Computed values

Formula  Symmetry  System  Method  Remark  Result
FeSbO4  No. 109  -  HSE06  doubtful  hole effective mass (harmonic mean over directions) 1.126 m_e
HfTaSe4  P-3m1  +1% biaxial strain in the (0001) plane  r²SCAN  -  electronic DOS in a window of about ±0.2 eV centered on the Fermi energy 0.399 states/eV per atom
Au2HgSnS2Te2  Fmm2  -  r²SCAN  doubtful  average nearest-neighbour interatomic distance 2.566 Å; lattice parameter a 8.519 Å; unit-cell edge length c 12.15 Å
Zr3GeP  No. 63  -  r²SCAN  -  Debye temperature from elastic constants 366.4 K
C20H8S2  P21/c  at 2 GPa  r²SCAN+D3(BJ)  doubtful  hole effective mass (harmonic mean over directions) 3.832 m_e
Ge2SnS2Te  No. 156  -  LDA  -  computed E_gap 0.31 eV
CsInCdCl6  P312  on the lattice of CsGaCdCl6  GW (G₀W₀@r²SCAN)  -  computed E_gap 6.47 eV
1T-Nb2CS2  No. 164  at 1.5 GPa  LDA  -  electronic DOS in a window of about ±0.2 eV centered on the Fermi energy 0.288 states/eV per atom
Al5NP2As2  No. 160  -  r²SCAN  -  enthalpy of formation -0.63 eV per atom
Ta3Nb2WC6  No. 156  -  SCAN+rVV10  -  electronic DOS in a window of about ±0.4 eV centered on the Fermi energy 0.356 states/eV per atom
HfPd2Cu  No. 139  -  LDA  -  electronic DOS in a window of about ±0.2 eV centered on the Fermi energy 0.375 states/eV per atom; Fermi-surface average of v_F 5.403 10⁵ m/s
Au8Li  I4/mmm  -  PBEsol  -  computed E_gap 0.00 eV
ZrRhAl5  No. 123  -1.6% biaxial strain parallel to (100)  r²SCAN  -  atomic volume 16.4 Å^3/atom
Mn2S3  No. 167  at 6 GPa  HSE06  -  largest on-site spin moment 3.282 Bohr magnetons
Ru7Co  No. 166  -  AM05  -  total magnetic moment per atom 0.20 μB/atom
Co2N  No. 60  -  AM05  doubtful: it includes the strain energy of another functional's geometry  E − E(Pnnm) 6.38 meV per atom
NaBSe2  No. 122  constrained to the AgBSe2 lattice  HSE06  -  computed E_gap 3.61 eV
Au2InSn  No. 123  -  r²SCAN  doubtful  Fermi-surface average of v_F 9.413 10⁵ m/s
Mg3Y4Sn  No. 166  -  N12-SX  -  electronic DOS in a window of about ±0.2 eV centered on the Fermi energy 0.541 states/eV per atom
HfW3N2  No. 99  -  HSE06  -  computed E_gap 0.00 eV
La2PtAuGa4Al8  No. 139  -  HSE06  -  electronic DOS in a window of about ±0.4 eV centered on the Fermi energy 0.198 states/eV per atom; G_H 59.96 GPa; Young's modulus (Voigt–Reuss–Hill average) 148.6 GPa; elastic constant C11 154.9 GPa; elastic constant C13 65.06 GPa; elastic constant C33 159.5 GPa
MoAl8  No. 139  -  PBEsol  -  crystallographic density D_x 3.664 g/cm^3; average nearest-neighbour interatomic distance 2.726 Å; lattice parameter a 8.724 Å; unit-cell edge length c 3.713 Å; Mo-site bond length averaged over the 12 nearest neighbours 2.759 Å
MgAu2Ga  No. 225  constrained to the MgAu2Al lattice  r²SCAN  -  electronic DOS in a window of about ±0.2 eV centered on the Fermi energy 0.260 states/eV per atom
Rh3Ni3Ru2Al8  No. 99  -  PET-OMat-S (machine-learned potential)  -  Debye temperature from elastic constants 512.9 K